Relaxed structures from a DFT study of these cases:
- bis(ethylcyclopentadienyl)ruthenium adsorbed on a full inhibitor layer of (3-aminopropyl)triethoxysilane (bound by APTES → SiC9H22NO3* + H*; 1.7 per nm²) on amorphous Si3N4 with 4.3 NH2 and 4.3 NH per nm²
- the reaction N-H* + Ru(EtCp)2 → N-Ru(EtCp)* + EtCpH (Ru(EtCp)2 = bis(ethylcyclopentadienyl)ruthenium) at a full inhibitor layer of (3-aminopropyl)triethoxysilane (bound by APTES → SiC9H22NO3* + H*; 1.7 per nm²) on amorphous Si3N4 with 4.3 NH2 and 4.3 NH per nm²
- the reaction [C9H21NO3Si]H* + Ru(EtCp)2 → [C9H21NO3Si]Ru(EtCp)* + EtCpH (Ru(EtCp)2 = bis(ethylcyclopentadienyl)ruthenium) at a full inhibitor layer of (3-aminopropyl)triethoxysilane (bound by APTES → SiC9H22NO3* + H*; 1.7 per nm²) on amorphous Si3N4 with 4.3 NH2 and 4.3 NH per nm²
- bis(ethylcyclopentadienyl)ruthenium adsorbed on a full inhibitor layer of (3-aminopropyl)triethoxysilane (bound by APTES → SiC9H22NO3* + H*; 1.7 per nm²), less one molecule per cell, on amorphous Si3N4 with 4.3 NH2 and 4.3 NH per nm²
- the reaction N-H* + Ru(EtCp)2 → N-Ru(EtCp)* + EtCpH (Ru(EtCp)2 = bis(ethylcyclopentadienyl)ruthenium) at a full inhibitor layer of (3-aminopropyl)triethoxysilane (bound by APTES → SiC9H22NO3* + H*; 1.7 per nm²), less one molecule per cell, on amorphous Si3N4 with 4.3 NH2 and 4.3 NH per nm²
- the reaction [C9H21NO3Si]H* + Ru(EtCp)2 → [C9H21NO3Si]Ru(EtCp)* + EtCpH (Ru(EtCp)2 = bis(ethylcyclopentadienyl)ruthenium) at a full inhibitor layer of (3-aminopropyl)triethoxysilane (bound by APTES → SiC9H22NO3* + H*; 1.7 per nm²), less one molecule per cell, on amorphous Si3N4 with 4.3 NH2 and 4.3 NH per nm²

They can include metastable forms and reference structures, such as a clean host or a free molecule. Learned potentials proposed many of the starting structures, and made any amorphous part.

A slab (C9H51N47O3Si32), relaxed in r2SCAN+rVV10 with the first 39 atoms held:
142
Lattice="10.7284 0 0 0.5929 10.8538 0 0 0 30" pbc="T T F"
H 2.188 4.547 6
H 5.754 2.33 6.18
H 10.494 4.261 6.169
H 3.997 7.335 6.398
H 6.981 8.052 6.418
H 3.483 2.948 6.589
H 6.258 10.457 6.727
H 5.228 4.859 6.786
Si 1.007 4.577 6.898
H 1.956 8.568 7.009
H 10.335 1.802 7.178
N 3.734 6.919 7.282
Si 5.192 1.868 7.478
N 3.711 2.662 7.536
N 8.811 6.255 7.483
H 2.967 10.382 7.474
N 5.474 0.144 7.553
H 8.732 0.884 7.606
H 11.187 8.916 7.608
N 0.959 6.191 7.706
Si 7.428 7.49 7.714
N 8.138 0.096 7.828
Si 4.791 5.75 7.882
Si 2.231 7.385 7.867
N 10.335 8.554 8.019
N 1.193 3.546 8.275
Si 10.277 6.88 8.401
N 3.258 10.443 8.433
Si 10.619 2.415 8.501
N 6.178 6.616 8.522
Si 6.697 0.455 8.707
N 6.376 2.136 8.839
Si 2.889 3.427 8.774
Si 9.291 9.658 8.783
Si 8.696 4.95 8.914
N 7.897 8.588 8.904
N 9.094 3.269 8.985
N 3.942 4.813 9.137
N 2.371 7.853 9.543
N 0.539 1.167 9.544
Si 2.256 0.796 9.606
Si 3.475 9.255 9.63
N 9.794 5.978 9.789
Si 7.493 3.026 9.851
N 7.283 4.747 9.907
N 3.081 2.253 9.989
N 4.965 8.619 10.001
Si 6.613 8.926 10.006
Si 6.411 6.197 10.219
N 7.065 10.529 10.34
N 9.575 10.623 10.267
Si 10.467 0.323 10.829
Si 3.929 5.042 10.833
N 3.382 10.558 10.807
Si 2.031 7.039 11.136
N 5.007 6.241 11.232
N 6.931 7.645 11.161
N 2.311 5.288 11.299
N 0.908 9.661 11.305
Si 10.071 5.758 11.445
N 7.758 2.455 11.481
H 1.899 9.681 11.494
Si 8.415 10.306 11.47
Si 3.623 2.395 11.631
N 4.623 3.732 11.628
Si 4.795 7.915 11.639
N 10.502 4.097 11.781
N 0.448 7.035 11.769
N 3.089 7.96 12.201
N 9.043 8.835 12.235
N 4.683 1.2 12.253
N 10.42 1.312 12.267
Si 9.416 2.76 12.272
Si 10.744 8.611 12.324
Si 4.266 10.652 12.298
Si 1.422 4.168 12.367
Si 6.393 1.705 12.533
H 5.074 3.968 12.507
N 8.787 6.063 12.536
Si 7.954 7.531 12.541
N 2.164 2.594 12.561
N 5.205 9.258 12.703
H 6.159 9.585 12.838
N 7.214 0.226 12.863
H 8.399 5.281 13.049
Si 1.217 1.258 13.257
N 2.868 10.695 13.359
Si 2.534 8.949 13.625
H 7.7 0.08 13.736
N 0.817 8.846 13.828
N 6.226 2.762 13.862
N 9.065 3.217 13.914
N 1.318 4.775 14.001
N 7.057 7.484 14.005
H 1.052 5.755 14.053
H 7.016 3.299 14.192
H 9.832 3.772 14.284
H 6.391 8.196 14.262
H 8.902 2.444 14.55
H 2.174 4.662 14.532
H 5.512 2.589 14.551
H 0.468 8.461 14.698
H 7.549 7.135 14.815
N 0.786 1.569 14.898
H 4.119 7.806 14.982
N 3.252 8.317 15.035
H 8.897 9.287 15.046
H 0.651 2.542 15.144
H 1.449 1.155 15.54
H 9.459 0.48 15.892
H 9.646 5.583 15.889
H 7.688 0.639 16.055
H 1.482 6.71 16.118
C 9.005 9.47 16.119
H 1.89 9.215 16.316
C 8.572 0.093 16.403
C 2.684 8.462 16.359
O 10.171 8.749 16.545
H 8.115 9.068 16.617
H 8.992 3.295 16.742
H 7.682 4.472 16.935
C 2.094 7.159 16.907
C 9.658 5.331 16.958
H 2.913 6.454 17.09
H 3.427 8.842 17.074
H 10.683 5.023 17.206
C 8.691 4.208 17.257
H 8.675 0.266 17.476
O 9.294 6.476 17.728
Si 10.218 7.822 17.886
C 1.27 7.381 18.19
H 8.671 4.007 18.329
H 1.284 6.484 18.819
H 1.738 8.169 18.793
O 9.516 8.681 19.083
H 8.734 7.162 20.254
C 9.206 8.145 20.367
H 7.348 9.211 20.543
H 10.135 8.009 20.935
C 8.284 9.099 21.09
H 8.749 10.081 21.182
H 8.059 8.725 22.091

A slab (C9H51N47O3Si32), relaxed in r2SCAN+rVV10 with the first 39 atoms held:
142
Lattice="10.7284 0 0 0.5929 10.8538 0 0 0 30" pbc="T T F"
H 2.188 4.547 6
H 5.754 2.33 6.18
H 10.494 4.261 6.169
H 3.997 7.335 6.398
H 6.981 8.052 6.417
H 3.483 2.948 6.589
H 6.258 10.457 6.727
H 5.228 4.859 6.786
Si 1.007 4.577 6.898
H 1.956 8.568 7.009
H 10.335 1.802 7.178
N 3.734 6.919 7.282
Si 5.192 1.868 7.478
N 3.711 2.662 7.536
N 8.811 6.255 7.483
H 2.967 10.382 7.474
N 5.474 0.144 7.553
H 8.732 0.884 7.606
H 11.187 8.916 7.608
N 0.959 6.191 7.706
Si 7.428 7.49 7.714
N 8.138 0.096 7.828
Si 4.791 5.75 7.882
Si 2.231 7.385 7.867
N 10.335 8.554 8.019
N 1.193 3.546 8.275
Si 10.277 6.88 8.401
N 3.258 10.443 8.433
Si 10.619 2.415 8.501
N 6.178 6.616 8.522
Si 6.697 0.455 8.707
N 6.376 2.136 8.839
Si 2.889 3.427 8.774
Si 9.291 9.658 8.783
Si 8.696 4.95 8.914
N 7.897 8.588 8.904
N 9.094 3.269 8.985
N 3.942 4.813 9.137
N 2.371 7.853 9.543
N 0.544 1.171 9.543
Si 2.259 0.796 9.605
Si 3.478 9.254 9.628
N 9.792 5.979 9.788
Si 7.492 3.025 9.852
N 7.283 4.747 9.908
N 3.081 2.254 9.991
N 4.967 8.619 10.001
Si 6.615 8.928 10.01
Si 6.413 6.197 10.223
N 7.065 10.532 10.337
N 9.577 10.638 10.257
Si 10.466 0.332 10.823
Si 3.931 5.035 10.833
N 3.385 10.557 10.806
Si 2.038 7.03 11.133
N 5.008 6.236 11.232
N 6.916 7.651 11.182
N 2.312 5.279 11.298
N 0.914 9.672 11.295
Si 10.068 5.76 11.443
N 7.753 2.454 11.481
H 1.907 9.687 11.473
Si 8.42 10.315 11.462
Si 3.619 2.392 11.635
N 4.622 3.727 11.631
Si 4.804 7.913 11.638
N 10.498 4.099 11.784
N 0.454 7.031 11.756
N 3.095 7.953 12.199
N 9.058 8.841 12.198
N 4.678 1.196 12.26
N 10.413 1.315 12.264
Si 9.409 2.763 12.271
Si 10.75 8.611 12.292
Si 4.259 10.649 12.301
Si 1.42 4.165 12.37
Si 6.39 1.701 12.538
H 5.077 3.963 12.508
N 8.788 6.08 12.531
N 2.158 2.589 12.566
Si 7.966 7.555 12.553
N 5.196 9.256 12.711
H 6.151 9.585 12.842
N 7.215 0.223 12.857
H 8.424 5.318 13.091
Si 1.205 1.253 13.259
N 2.856 10.689 13.356
Si 2.528 8.94 13.613
H 7.663 0.04 13.743
N 0.808 8.827 13.81
N 6.223 2.754 13.867
N 9.06 3.222 13.912
N 1.316 4.776 14.001
H 1.045 5.754 14.047
N 7.141 7.587 14.058
H 6.996 3.321 14.187
H 6.368 8.217 14.208
H 9.823 3.783 14.283
H 5.493 2.603 14.544
H 2.174 4.675 14.532
H 8.887 2.455 14.551
H 0.492 8.252 14.583
N 0.754 1.535 14.901
H 7.752 7.584 14.869
H 0.557 2.496 15.148
H 4.098 7.903 15.094
N 3.183 8.32 15.061
H 9.881 10.096 15.115
H 1.451 1.173 15.539
H 7.401 10.085 15.709
H 8.793 5.419 15.874
H 7.598 0.765 16.11
C 9.513 9.92 16.127
H 1.258 6.957 16.16
H 1.855 9.444 16.199
O 9.456 8.492 16.311
C 2.572 8.625 16.342
H 10.484 5.278 16.367
C 8.154 10.551 16.35
H 9.355 3.097 16.696
C 9.451 5.255 16.735
H 10.252 10.359 16.807
C 1.827 7.438 16.963
H 3.314 8.998 17.06
H 2.559 6.692 17.288
C 9.161 3.92 17.387
H 7.838 10.449 17.389
H 8.119 3.867 17.707
O 9.235 6.283 17.696
Si 9.822 7.8 17.762
C 0.913 7.864 18.133
H 9.797 3.785 18.264
H 7.133 8.134 18.325
H 1.175 8.876 18.463
H 1.068 7.231 19.011
O 9.061 8.544 18.996
C 7.662 8.401 19.249
H 7.293 9.38 19.569
H 7.762 6.385 19.984
C 7.412 7.361 20.318
H 6.344 7.295 20.539
H 7.939 7.628 21.235

A slab (C23H69N47O3RuSi32), relaxed in r2SCAN+rVV10 with the first 39 atoms held:
175
Lattice="10.7284 0 0 0.5929 10.8538 0 0 0 30" pbc="T T F"
H 2.188 4.547 6
H 5.754 2.33 6.18
H 10.494 4.261 6.169
H 3.997 7.335 6.398
H 6.981 8.052 6.418
H 3.483 2.948 6.589
H 6.258 10.457 6.727
H 5.228 4.859 6.786
Si 1.007 4.577 6.898
H 1.956 8.568 7.009
H 10.335 1.802 7.178
N 3.734 6.919 7.282
Si 5.192 1.868 7.478
N 3.711 2.662 7.536
N 8.811 6.255 7.483
H 2.967 10.382 7.474
N 5.474 0.144 7.553
H 8.732 0.884 7.606
H 11.187 8.916 7.608
N 0.959 6.191 7.706
Si 7.428 7.49 7.714
N 8.138 0.096 7.828
Si 4.791 5.75 7.882
Si 2.231 7.385 7.867
N 10.335 8.554 8.019
N 1.193 3.546 8.275
Si 10.277 6.88 8.401
N 3.258 10.443 8.433
Si 10.619 2.415 8.501
N 6.178 6.616 8.522
Si 6.697 0.455 8.707
N 6.376 2.136 8.839
Si 2.889 3.427 8.774
Si 9.291 9.658 8.783
Si 8.696 4.95 8.914
N 7.897 8.588 8.904
N 9.094 3.269 8.985
N 3.942 4.813 9.137
N 2.371 7.853 9.543
N 0.544 1.168 9.538
Si 2.256 0.797 9.603
Si 3.478 9.251 9.624
N 9.789 5.986 9.785
Si 7.491 3.023 9.86
N 7.282 4.747 9.906
N 3.073 2.261 10
N 4.967 8.615 10.002
Si 6.616 8.925 10.007
Si 6.417 6.196 10.224
N 7.064 10.526 10.336
N 9.575 10.645 10.255
Si 10.459 0.349 10.828
Si 3.928 5.037 10.833
N 3.379 10.551 10.799
Si 2.039 7.038 11.139
N 5.012 6.233 11.238
N 6.928 7.651 11.176
N 2.318 5.29 11.314
N 0.912 9.696 11.326
Si 10.077 5.764 11.434
N 7.739 2.464 11.495
H 1.911 9.707 11.469
Si 8.417 10.323 11.458
Si 3.612 2.388 11.646
Si 4.798 7.911 11.638
N 4.617 3.732 11.662
N 10.507 4.101 11.747
N 0.455 7.045 11.756
N 4.685 1.184 12.216
N 3.095 7.967 12.198
N 9.069 8.851 12.196
N 10.404 1.347 12.252
Si 9.395 2.8 12.286
Si 10.761 8.62 12.312
Si 4.267 10.651 12.28
Si 1.401 4.177 12.379
N 8.791 6.075 12.517
Si 7.988 7.556 12.535
Si 6.394 1.705 12.578
N 2.161 2.606 12.6
H 4.905 4.032 12.584
N 5.205 9.253 12.708
H 6.168 9.579 12.769
N 7.198 0.202 12.868
H 8.508 5.308 13.118
Si 1.198 1.261 13.255
N 2.869 10.706 13.343
Si 2.538 8.965 13.617
H 7.779 0.123 13.693
H 6.341 3.631 13.801
N 0.825 8.814 13.849
N 9.056 3.287 13.889
N 6.301 2.639 14.005
N 1.193 4.804 13.982
H 0.795 5.737 14.015
N 7.183 7.578 14.052
H 5.862 5.242 14.164
H 6.553 8.317 14.319
H 8.222 3.014 14.395
H 9.733 3.857 14.38
H 3.509 3.732 14.531
H 1.987 4.768 14.607
H 0.526 8.204 14.605
H 6.059 10.475 14.586
H 4.478 6.125 14.685
H 7.78 7.315 14.826
N 0.723 1.498 14.895
H 10.525 1.897 15.003
C 5.127 5.281 14.977
H 4.297 8.289 15.04
N 3.295 8.394 15.043
C 4.267 4.072 15.225
H 0.783 0.638 15.424
C 5.431 0.084 15.556
Ru 5.362 2.2 15.746
H 9.176 9.422 15.688
H 3.229 0.253 15.874
H 1.909 6.371 15.971
H 7.579 0.469 16.059
C 4.223 0.446 16.249
C 6.536 0.528 16.325
C 5.747 5.533 16.313
H 1.737 8.877 16.334
H 0.467 3.725 16.39
C 2.68 8.322 16.351
H 6.517 6.271 16.486
O 10.042 7.789 16.492
C 4.214 3.839 16.611
C 9.338 9.014 16.689
H 8.825 2.971 16.786
C 2.403 6.887 16.799
H 3.36 6.383 16.944
H 3.362 3.432 17.141
O 10.052 5.289 17.061
H 3.31 8.814 17.107
H 8.357 8.802 17.13
H 11.011 10.334 17.065
C 10.642 4.014 17.289
C 5.201 4.728 17.252
H 1.912 1.81 17.373
C 4.583 1.022 17.504
C 6.003 1.158 17.512
C 9.559 3.003 17.596
C 10.099 9.995 17.558
H 10.001 2.012 17.709
Si 10.461 6.738 17.671
H 8.888 0.013 17.771
H 1.94 0.181 18.032
H 0.631 4.061 18.12
C 1.545 6.816 18.075
C 2.176 1.224 18.257
H 6.591 1.599 18.305
H 9.033 3.261 18.519
H 10.362 9.537 18.513
C 3.649 1.376 18.62
C 5.47 4.718 18.719
H 7.469 5.546 18.656
H 1.821 5.938 18.67
H 1.75 7.682 18.718
H 6.216 6.743 18.943
H 3.851 2.39 18.976
H 5.772 3.706 19.015
O 9.554 7.146 18.979
H 1.538 1.539 19.085
H 4.524 4.901 19.248
C 6.521 5.719 19.168
H 3.883 0.718 19.465
H 6.693 5.647 20.243
H 9.279 5.552 20.262
C 9.728 6.554 20.259
H 10.797 6.438 20.482
H 8.016 7.564 21.071
C 9.073 7.43 21.302
H 9.546 8.413 21.324
H 9.161 6.98 22.292

A slab (C16H59N47O3RuSi32), relaxed in r2SCAN+rVV10 with the first 39 atoms held:
158
Lattice="10.7284 0 0 0.5929 10.8538 0 0 0 30" pbc="T T F"
H 2.188 4.547 6
H 5.754 2.33 6.18
H 10.494 4.261 6.169
H 3.997 7.335 6.398
H 6.981 8.052 6.417
H 3.483 2.948 6.589
H 6.258 10.457 6.727
H 5.228 4.859 6.786
Si 1.007 4.577 6.898
H 1.956 8.568 7.009
H 10.335 1.802 7.178
N 3.734 6.919 7.282
Si 5.192 1.868 7.478
N 3.711 2.662 7.536
N 8.811 6.255 7.483
H 2.967 10.382 7.474
N 5.474 0.144 7.553
H 8.732 0.884 7.606
H 11.187 8.916 7.608
N 0.959 6.191 7.706
Si 7.428 7.49 7.714
N 8.138 0.096 7.828
Si 4.791 5.75 7.882
Si 2.231 7.385 7.867
N 10.335 8.554 8.019
N 1.193 3.546 8.275
Si 10.277 6.88 8.401
N 3.258 10.443 8.433
Si 10.619 2.415 8.501
N 6.178 6.616 8.522
Si 6.697 0.455 8.707
N 6.376 2.136 8.839
Si 2.889 3.427 8.774
Si 9.291 9.658 8.783
Si 8.696 4.95 8.914
N 7.897 8.588 8.904
N 9.094 3.269 8.985
N 3.942 4.813 9.137
N 2.371 7.853 9.543
N 0.546 1.158 9.524
Si 2.263 0.797 9.609
Si 3.479 9.256 9.632
Si 7.498 3.029 9.828
N 9.789 5.982 9.788
N 7.281 4.747 9.901
N 3.075 2.258 10.016
N 4.968 8.615 9.993
Si 6.615 8.932 10.012
Si 6.409 6.194 10.22
N 7.058 10.541 10.345
N 9.576 10.619 10.252
Si 10.464 0.324 10.804
Si 3.918 5.031 10.835
N 3.406 10.567 10.813
Si 2.027 7.03 11.128
N 5.005 6.226 11.23
N 6.912 7.649 11.178
N 2.298 5.279 11.293
N 0.908 9.67 11.309
N 7.783 2.445 11.431
Si 10.063 5.766 11.444
H 1.898 9.684 11.5
Si 8.426 10.334 11.469
N 4.585 3.719 11.644
Si 4.803 7.905 11.628
Si 3.575 2.394 11.687
N 10.495 4.103 11.769
N 0.445 7.04 11.761
N 10.404 1.323 12.215
Si 9.411 2.766 12.238
N 3.091 7.945 12.189
N 9.039 8.852 12.218
Si 10.737 8.616 12.313
Si 4.236 10.636 12.341
N 4.629 1.222 12.448
Si 1.401 4.173 12.382
Si 6.452 1.777 12.525
H 5.042 3.942 12.527
N 8.781 6.082 12.531
N 2.113 2.58 12.615
Si 7.956 7.553 12.552
N 5.198 9.251 12.697
H 6.148 9.578 12.84
N 7.298 0.316 12.851
H 8.437 5.303 13.083
Si 1.158 1.214 13.25
N 2.812 10.648 13.348
Si 2.521 8.904 13.618
N 6.13 2.83 13.806
N 0.798 8.812 13.842
H 8.044 10.785 13.771
N 9.045 3.258 13.859
N 1.302 4.813 13.993
H 1.132 5.812 14.033
N 7.114 7.577 14.048
H 6.853 3.433 14.172
H 6.35 8.209 14.234
H 9.802 3.768 14.305
H 8.571 2.639 14.502
H 2.098 4.594 14.58
H 0.487 8.226 14.609
Ru 4.864 1.705 14.823
H 4.043 7.581 14.846
N 0.615 1.4 14.873
H 7.684 7.436 14.873
H 10.468 1.895 14.972
N 3.292 8.24 14.987
H 0.522 0.499 15.327
H 7.856 5.28 15.536
H 9.58 10.585 15.737
H 5.385 9.85 15.787
H 2.495 0.351 15.935
C 4.685 0.018 16.12
H 1.939 3.034 16.092
H 1.607 6.572 16.097
C 3.46 0.726 16.211
H 10.265 5.088 16.192
C 2.8 8.342 16.345
H 2.029 9.114 16.368
C 5.745 0.909 16.525
H 6.791 0.659 16.58
C 3.742 2.072 16.602
C 8.137 5.042 16.563
H 8.088 3.957 16.683
H 3.22 4.123 16.659
O 9.59 6.962 16.72
C 5.161 2.176 16.845
C 2.741 3.153 16.823
C 9.593 10.349 16.809
C 9.531 5.538 16.873
C 2.21 7.036 16.885
H 3.586 8.686 17.032
O 10.617 9.38 17.014
H 3.027 6.335 17.09
H 8.617 9.926 17.074
H 5.679 3.06 17.191
H 7.403 5.494 17.234
H 10.293 1.107 17.409
H 8.572 1.519 17.446
C 9.297 0.726 17.641
Si 10.408 7.949 17.756
H 9.812 5.249 17.894
C 1.355 7.254 18.143
C 2.148 3.1 18.234
H 1.672 2.134 18.412
H 1.392 3.879 18.364
H 9.258 0.479 18.703
H 1.223 6.31 18.685
H 1.867 7.924 18.843
H 2.917 3.239 18.998
H 8.058 6.77 19.066
O 9.51 8.242 19.091
C 8.7 7.297 19.781
H 9.339 6.551 20.271
H 7.216 8.755 20.317
C 7.859 8.022 20.805
H 7.231 7.316 21.351
H 8.496 8.545 21.519

A slab (C9H51N47O3Si32), relaxed in r2SCAN+rVV10 with the first 39 atoms held:
142
Lattice="10.7284 0 0 0.5929 10.8538 0 0 0 30" pbc="T T F"
H 2.188 4.547 6
H 5.754 2.33 6.18
H 10.494 4.261 6.169
H 3.997 7.335 6.398
H 6.981 8.052 6.417
H 3.483 2.948 6.589
H 6.258 10.457 6.727
H 5.228 4.859 6.786
Si 1.007 4.577 6.898
H 1.956 8.568 7.009
H 10.335 1.802 7.178
N 3.734 6.919 7.282
Si 5.192 1.868 7.478
N 3.711 2.662 7.536
N 8.811 6.255 7.483
H 2.967 10.382 7.474
N 5.474 0.144 7.553
H 8.732 0.884 7.606
H 11.187 8.916 7.608
N 0.959 6.191 7.706
Si 7.428 7.49 7.714
N 8.138 0.096 7.828
Si 4.791 5.75 7.882
Si 2.231 7.385 7.867
N 10.335 8.554 8.019
N 1.193 3.546 8.275
Si 10.277 6.88 8.401
N 3.258 10.443 8.433
Si 10.619 2.415 8.501
N 6.178 6.616 8.522
Si 6.697 0.455 8.707
N 6.376 2.136 8.839
Si 2.889 3.427 8.774
Si 9.291 9.658 8.783
Si 8.696 4.95 8.914
N 7.897 8.588 8.904
N 9.094 3.269 8.985
N 3.942 4.813 9.137
N 2.371 7.853 9.543
N 0.55 1.167 9.538
Si 2.266 0.796 9.608
Si 3.482 9.255 9.627
Si 7.492 3.025 9.848
N 9.797 5.973 9.786
N 7.282 4.745 9.905
N 3.089 2.254 9.991
N 4.969 8.612 10.008
Si 6.622 8.926 10.026
Si 6.421 6.199 10.223
N 7.072 10.532 10.342
N 9.583 10.635 10.265
Si 10.476 0.331 10.825
Si 3.927 5.045 10.833
N 3.408 10.557 10.806
Si 2.006 7.031 11.121
N 5.015 6.24 11.247
N 6.963 7.632 11.156
N 2.302 5.286 11.285
N 0.922 9.673 11.309
Si 10.059 5.751 11.44
N 7.758 2.449 11.475
H 1.914 9.691 11.488
Si 8.426 10.351 11.481
Si 3.63 2.396 11.636
N 4.62 3.739 11.627
Si 4.744 7.909 11.63
N 10.5 4.098 11.793
N 0.428 7.036 11.763
N 3.055 7.948 12.178
N 9.061 8.872 12.243
N 4.698 1.21 12.274
N 10.438 1.321 12.256
Si 9.416 2.75 12.276
Si 10.758 8.622 12.321
Si 4.292 10.657 12.3
Si 1.426 4.169 12.365
H 5.083 3.967 12.502
N 8.758 6.062 12.506
Si 7.99 7.569 12.522
Si 6.411 1.728 12.556
N 2.171 2.599 12.564
N 5.155 9.225 12.704
N 7.338 0.33 12.889
H 8.456 5.319 13.123
H 6.014 9.283 13.238
Si 1.224 1.264 13.255
N 2.874 10.703 13.344
Si 2.556 8.956 13.608
H 7.905 10.641 13.739
N 0.84 8.82 13.834
N 6.203 2.827 13.854
N 9.065 3.197 13.923
N 1.35 4.772 14.001
N 7.197 7.817 14.045
H 1.136 5.763 14.063
H 7.015 3.309 14.218
H 9.856 3.718 14.294
H 6.423 7.205 14.271
H 8.91 2.404 14.535
H 5.48 2.648 14.533
H 2.195 4.606 14.535
H 0.513 8.261 14.614
H 7.86 7.807 14.818
N 0.778 1.559 14.894
N 3.272 8.359 15.05
H 9.567 5.734 15.064
H 4.279 8.343 15.085
H 0.674 2.526 15.17
H 9.893 10.588 15.158
H 1.384 1.086 15.55
H 8.457 9.831 15.88
H 7.61 1.429 15.954
C 9.502 6 16.119
H 1.55 6.788 16.149
C 9.332 10.46 16.089
H 7.348 5.87 16.223
O 9.576 7.433 16.169
H 1.83 9.357 16.212
C 2.63 8.618 16.336
C 8.304 0.941 16.645
H 8.199 4.372 16.611
H 10.375 5.565 16.619
C 8.225 5.458 16.727
H 9.173 1.585 16.792
C 2.035 7.35 16.954
H 3.343 9.066 17.039
O 10.191 9.808 17.032
H 2.85 6.711 17.312
Si 10.111 8.255 17.502
H 7.796 0.819 17.604
H 7.275 8.214 17.704
H 8.163 5.695 17.789
C 1.032 7.636 18.082
H 0.846 6.73 18.669
O 9.064 8.036 18.743
C 7.714 8.489 18.673
H 7.697 9.583 18.745
H 1.449 8.36 18.791
H 6.917 6.784 19.716
C 6.919 7.872 19.8
H 5.886 8.224 19.774
H 7.354 8.14 20.763

A slab (C23H69N47O3RuSi32), relaxed in r2SCAN+rVV10 with the first 39 atoms held:
175
Lattice="10.7284 0 0 0.5929 10.8538 0 0 0 30" pbc="T T F"
H 2.188 4.547 6
H 5.754 2.33 6.18
H 10.494 4.261 6.169
H 3.997 7.335 6.398
H 6.981 8.052 6.418
H 3.483 2.948 6.589
H 6.258 10.457 6.727
H 5.228 4.859 6.786
Si 1.007 4.577 6.898
H 1.956 8.568 7.009
H 10.335 1.802 7.178
N 3.734 6.919 7.282
Si 5.192 1.868 7.478
N 3.711 2.662 7.536
N 8.811 6.255 7.483
H 2.967 10.382 7.474
N 5.474 0.144 7.553
H 8.732 0.884 7.606
H 11.187 8.916 7.608
N 0.959 6.191 7.706
Si 7.428 7.49 7.714
N 8.138 0.096 7.828
Si 4.791 5.75 7.882
Si 2.231 7.385 7.867
N 10.335 8.554 8.019
N 1.193 3.546 8.275
Si 10.277 6.88 8.401
N 3.258 10.443 8.433
Si 10.619 2.415 8.501
N 6.178 6.616 8.522
Si 6.697 0.455 8.707
N 6.376 2.136 8.839
Si 2.889 3.427 8.774
Si 9.291 9.658 8.783
Si 8.696 4.95 8.914
N 7.897 8.588 8.904
N 9.094 3.269 8.985
N 3.942 4.813 9.137
N 2.371 7.853 9.543
N 0.57 1.188 9.538
Si 2.278 0.799 9.608
Si 3.482 9.254 9.627
N 9.793 5.977 9.781
Si 7.49 3.022 9.851
N 7.281 4.744 9.909
N 3.1 2.256 9.995
N 4.963 8.604 10.013
Si 6.614 8.926 10.02
Si 6.414 6.196 10.224
N 9.59 10.7 10.226
N 7.072 10.533 10.329
Si 10.485 0.35 10.805
Si 3.935 5.021 10.836
N 3.414 10.559 10.809
Si 2.04 7.021 11.142
N 6.929 7.637 11.172
N 0.946 9.684 11.232
N 2.319 5.265 11.319
N 5.008 6.227 11.251
Si 10.072 5.745 11.427
Si 8.445 10.37 11.434
N 7.747 2.436 11.48
H 1.927 9.71 11.466
Si 3.634 2.373 11.644
N 4.632 3.714 11.632
N 0.455 7.021 11.744
Si 4.764 7.904 11.653
N 10.489 4.079 11.753
N 9.102 8.86 12.047
N 3.07 7.929 12.247
Si 10.773 8.63 12.215
N 4.689 1.183 12.294
N 10.428 1.316 12.257
Si 9.401 2.746 12.268
Si 1.405 4.13 12.348
Si 4.271 10.631 12.318
H 5.103 3.953 12.497
N 8.77 6.077 12.487
Si 8.041 7.604 12.473
Si 6.408 1.689 12.567
N 2.164 2.568 12.566
N 5.176 9.224 12.715
N 7.35 0.293 12.872
H 6.125 9.411 13.011
H 8.508 5.359 13.15
Si 1.204 1.231 13.257
N 2.859 10.675 13.364
Si 2.496 8.934 13.705
H 7.928 10.575 13.704
N 0.751 8.863 13.757
N 6.211 2.744 13.895
N 9.059 3.241 13.906
H 6.106 5.956 13.884
N 1.246 4.71 13.991
H 3.486 5.702 14.015
N 7.444 8.046 14.007
H 1.19 5.721 14.075
H 6.948 3.354 14.216
H 9.856 3.764 14.266
H 6.538 7.805 14.384
H 8.831 2.491 14.55
H 5.377 2.739 14.457
H 11.128 8.252 14.486
H 1.976 4.371 14.603
H 8.14 8.058 14.745
C 5.548 5.848 14.8
N 0.742 1.486 14.896
C 4.144 5.614 14.865
H 6.219 9.615 15.064
H 0.383 2.384 15.181
N 2.951 8.361 15.256
H 8.837 5.885 15.408
H 9.272 0.055 15.552
H 1.423 1.155 15.564
H 10.566 6.012 15.605
H 8.419 9.91 15.808
C 5.62 9.413 15.934
H 3.825 10.64 15.87
H 7.229 1.459 15.979
Ru 4.63 7.423 15.997
H 1.12 9.12 16.011
C 6.066 5.736 16.123
C 9.617 6.147 16.127
C 3.787 5.37 16.211
C 9.106 10.615 16.285
H 7.091 5.883 16.42
O 9.448 7.536 16.422
C 2.069 8.704 16.368
H 4.656 0.618 16.478
C 4.727 10.499 16.476
H 2.8 5.168 16.597
C 7.75 0.958 16.801
H 1.38 6.715 16.829
H 9.59 4.197 17.004
C 4.982 5.504 17.011
C 6.062 8.598 17.013
H 2.506 9.512 16.973
H 7.023 8.119 17.131
H 8.431 1.671 17.276
C 9.557 5.238 17.336
C 1.769 7.584 17.367
O 9.78 9.973 17.376
H 7.004 0.649 17.539
H 2.488 1.626 17.607
H 1.214 0.421 17.836
H 2.703 7.259 17.839
Si 9.817 8.4 17.766
H 8.64 5.39 17.91
C 4.46 10.047 17.882
H 10.403 5.407 18.006
C 5.211 8.937 18.149
C 2.037 0.941 18.33
H 6.199 3.391 18.283
H 4.452 3.18 18.392
C 0.775 8.029 18.447
C 5.098 5.255 18.478
C 5.295 3.763 18.77
H 5.945 5.825 18.872
O 8.659 8.022 18.873
H 1.15 8.932 18.943
C 3.672 10.829 18.887
H 4.199 5.618 18.986
H 1.612 1.546 19.134
H 5.234 8.422 19.104
H 0.693 7.265 19.227
H 3.806 0.561 19.469
H 7.68 9.663 19.64
H 3.214 10.143 19.608
H 5.383 3.581 19.842
C 8.361 8.872 19.976
H 9.274 9.362 20.342
H 6.828 7.559 20.714
C 7.73 8.053 21.078
H 8.42 7.284 21.428
H 7.459 8.69 21.922
